First-principles data

## the reaction Ir(Me-amd)(CO)2* + O* → Ir(CO)2* + CH3NC(CH3)(O)NCH3* on Ir(111), Me-amd: N,N'-dimethylacetamidinate
r2SCAN+rVV10//rev-vdW-DF2 results
remark: this method puts whole depositions too far uphill
reaction energy with each species adsorbed separately: 0.82 eV

## aqueous half-reaction [SnCl3(OH)(H2O)2] + 2 e⁻ ⇌ [SnCl3(OH)]²⁻ + 2 H2O
DLPNO-CCSD(T)/CBS//B3LYP-D4 plus ωB97M-V/SMD solvation with no outer waters and a literature proton hydration energy results
remark: the same calculation in ωB97M-V/SMD missed its lab check; the method's mean absolute error on like measurements is 0.29 V
standard electrode potential relative to the standard hydrogen electrode (SHE): -0.06 V